- (010) PbCd3S4 surface (#8), film thickness 10.5 Å: HISS+SOC calculated band gap 2.61 eV
- (100) BeAg2SnTe4 surface (#121), film thickness 15.1 Å: DFT-PBEsol calculated band gap 0.24 eV
- (11-20) La2BiTe surface (#166), film thickness 9.2 Å: optB88-vdW calculated band gap 0.00 eV
- Ti3MoRu2 (#123): r²SCAN+SOC calculated band gap 0.00 eV
- KNa3O2 (#74): PBE0 calculated band gap 2.92 eV
- RaAlSiH (#156): SCAN calculated band gap 1.02 eV
- (110) Au5CuBi4 surface (#79), film thickness 12.1 Å: DFT-HSE06 calculated band gap 0.00 eV
- (100) Cd3SnSe4 surface (#121), film thickness 9.4 Å: DFT-HSE06 calculated band gap 0.57 eV
- Zr2TaSe6 (R-3), sheet, 1 layer: vdW-DF2 calculated band gap 0.00 eV
- (110) Nb5Mo4 surface (#139), film thickness 13.6 Å: DFT-HSE06 calculated band gap 0.00 eV
- BaSrPo2 (#123): DFT-PBEsol calculated band gap 1.33 eV
- vanadium diselenide (VSe2) (#64), 2D sheet, 1 monolayer: DFT (LDA) calculated band gap 0.00 eV
- (110) Ti2RuAu surface (#123), film thickness 10.7 Å: r²SCAN+SOC calculated band gap 0.00 eV
- (100) BaPt2Al2 surface (#129), film thickness 11.1 Å: DFT-HSE06 calculated band gap 0.00 eV
- (100) TaNi7As2 surface (#139), film thickness 3.7 Å: DFT-HSE06 calculated band gap 0.00 eV
- (110) Sc3AuAl2 surface (#123), film thickness 9.6 Å: r²SCAN+SOC calculated band gap 0.00 eV
- Pd4Au3Al (#69): DFT-r2SCAN calculated band gap 0.00 eV
- CrFe3Sb4 (P-3m1), (10-10) surface, 10.2 Å film: DFT-HSE06 calculated band gap 0.00 eV
- Cu8Sb, (110) thin film, roughly 11 Å in thickness, outermost Cu sites occupied by Mn: DFT-HSE06 calculated band gap 0.00 eV
- Pd2Ni3GeSi3 (Amm2): HSEsol calculated band gap 0.00 eV
- (110) Sn5As4P surface (#139), film thickness 11.3 Å: BEEF-vdW calculated band gap 0.00 eV
- Ba2AlSiP (P21/m): DFT-HSE06 calculated band gap 0.63 eV
- (110) MnFe2PtNi2 surface (#99), film thickness 7.4 Å: DFT-HSE06 (remark: not the ground state) calculated band gap 0.00 eV
- WRh2Cu (#139): DFT-r2SCAN calculated band gap 0.00 eV